Computed values

W substituting for Si at the (113) twin boundary in C54 TiSi2, one solute atom per 0.72 nm², with a the shortest axis and c the longest | RPBE (remark: not checked against measurements) | segregation energy from a substitutional site in bulk TiSi2 (negative if bound) (most stable site) -1.65 eV
Sb substituting for Si at the coincidence interface of C54 TiSi2(001) with Ru(0001), one solute per 0.79 nm² of interface, 1:3 commensurate surface cells, twist angle 29.9°, in-plane strains of 2% and 1.4% in Ru, axes chosen so that a < b < c | PBEsol (remark: not checked against measurements; an idealized interface, with no sites tried inside the Ru) | segregation energy from a substitutional site in bulk TiSi2 (negative if bound) (most stable site) -0.06 eV
Ti substituting for Si at the coincidence interface of C54 TiSi2(001) with two sheets of graphene, substituting for Si 0.8 Å from the interface plane, one antisite atom per 0.59 nm², matched at 1:4 surface cells, rotated by 0.1°, graphene strained by -2.8% and -3.4%, with a the shortest axis and c the longest | r2SCAN+rVV10 (remark: not checked against measurements; an idealized interface, with no sites tried inside the graphene) | segregation energy from a substitutional site in bulk TiSi2 (negative if bound) -1.24 eV
Sb substituting for Si at the coincidence interface of C54 TiSi2(001) with Si-terminated 3C-SiC(111), substituting on the most open Si site, one solute atom per 0.59 nm², matched at 3:7 surface cells, rotated by 10.7°, SiC strained by 1.6% and 1%, with a the shortest axis and c the longest | r²SCAN (remark: not checked against measurements; an idealized interface, with no sites tried inside the SiC) | segregation energy from a substitutional site in bulk TiSi2 (negative if bound) -0.07 eV